interstitial H in amorphous Ga-Zn oxide (Ga:Zn = 5:1), 174-atom sample no. 7, Fermi level at the conduction band minimum, against ½H2
functional: r2SCAN meta-GGA
remark: a learned potential made the glass; not checked against measurements; includes a lasting rearrangement of the glass
formation energy at the most stable site (charge -1, as a hydroxyl beside two trapped electrons): 0.23 eV

H interstitial in 3:1:1 (In:Ga:Zn) amorphous In-Ga-Zn oxide, 168-atom supercell, sample 5, EF at the CBM, referenced to ½H2
functional: r2SCAN meta-GGA
remark: a learned potential made the glass; not checked against measurements; includes a lasting rearrangement of the glass
formation energy at the most stable site (charge -1, as a hydroxyl beside two trapped electrons): 0.12 eV

oxygen vacancy (V_O) in amorphous indium gallium zinc oxide with In:Ga:Zn = 5:1:3, 168-atom supercell, sample 2, EF at the CBM, referenced to ½O2
functional: HSE06 (relaxed in HSE06)
remark: a learned potential made the glass; not checked against measurements
formation energy at the most stable site (charge +2): 1.60 eV
formation energy at the most stable site (charge 0): 2.27 eV

an O vacancy in amorphous InGaZnO4 of low density (4.75 g/cm³), 168-atom sample no. 2, Fermi level at the conduction band minimum, against ½O2
functional: r2SCAN meta-GGA
remark: a learned potential made the glass; not checked against measurements
formation energy at the most stable site (charge +2): 2.59 eV
formation energy at the most stable site (charge 0): 2.62 eV